Simulation summary

Calculations on Ag$_{6}$Ga (space group C2/m) with SG4 yield a D(E) averaged from about 0.2 eV below to about 0.2 eV above E$_{F}$ of 0.281 states/eV per atom.

With r2SCAN+D3(BJ)-ATM, we obtain for Cs$_{4}$Au$_{2}$PBi (space group Amm2) (remark: doubtful: it includes the strain energy of another functional's geometry) an enthalpy of formation of -0.56 eV/atom.

Calculations on InGa2P3 (space group Pmm2) with GFN1-xTB (tight binding) yield a mean atomic volume of 23.4 A^3/atom.

Calculations on Mg$_{3}$IrNi$_{2}$In$_{3}$ (space group P$\bar{6}$2m) with HSE06 yield an enthalpy of formation of -0.23 eV/atom.

With HSEsol, we obtain for InAl3P3As (space group Pmm2) a calculated E$_{gap}$ of 1.97 eV.

With r2SCAN, we obtain for Nb5Al3 (space group Cmmm) (on the lattice of Nb5In3) an average nearest-neighbor distance ⟨d$_{NN}$⟩ of 2.928 Å and an average nearest-neighbor distance at the 12-coordinate Al site of 3.019 Å.

Calculations on W2AgCuAl8 (space group P312) with r2SCAN+rVV10 yield a D(E) averaged from about 0.4 eV below to about 0.4 eV above E$_{F}$ of 0.482 states/eV per atom.

Calculations on BaFeO3 (space group Pm-3m) (-2.25% biaxial strain in the (001) plane) with PET-OMat-S (machine-learned potential) yield an elastic strain energy of 9.692 meV per atom and a mean in-plane normal stress in the tension-positive convention of -5.417 GPa.